Calculated properties

Calculations on Sc5Co4Ga (P4/mmm, no. 123) with PET-OMat-S (machine-learned potential) (remark: without LO-TO splitting) yield a maximum zone-center phonon frequency (no LO-TO splitting) of 303 cm-1.